Simulation summary

We ran rev-vdW-DF2 on a film with its surfaces parallel to the (10-10) planes of Sc3Pt2Ga3 intermetallic (about 12 Å thick (on the ordered crystal's own axes)) and found that its density of states within about 0.2 eV of the Fermi energy is 0.550 states/eV per atom.
When the (001) facet of zirconium nitride (Zr4N5) (C2/m, #12) (20.4 Å film) is calculated with GGA-PBEsol, the density of states within about 0.2 eV of the Fermi energy is 0.199 states/eV per atom.